Task: estimate the r2SCAN+rVV10 result for a surface Ru atom (bonded to 2 H and 9 Ru; level with the adsorbate-free surface's top heavy atom; one of 3 alike) beside reacted 1,3-dimethylimidazol-2-ylidene (turned into C5H9N2 (with H from the slab, with no bond to the surface)) on Ru(0001) with 1 ML of H in fcc sites (coverage 0.99 × 10¹⁴ cm⁻²) (remark: other products may be lower).
Answer: internuclear distance of the ruthenium-hydrogen bond 1.88 Å, shortest Ru–Ru bond length 2.59 Å and upper end of the Ru–Ru bond-length range 2.72 Å

Q: What does r2SCAN+rVV10 give for a surface Ru atom (bonded to H, 6 Al and 4 Ru; level with the adsorbate-free surface's top heavy atom) beside intact adsorbed Ru(EtCp)2 on pristine RuAl (110) facet (coverage 1.00 × 10¹⁴ cm⁻²) (remark: partly dissociated, with a bond stretched by over 18%; at best metastable, as a reacted form is lower)?
A: The internuclear distance of the ruthenium-hydrogen bond is 1.90 Å, the minimum Ru–Al bond length is 2.51 Å, the largest bond length d(Ru–Al) is 2.65 Å, the shortest Ru–Ru bond length is 2.98 Å and the upper end of the Ru–Ru bond-length range is 3.01 Å.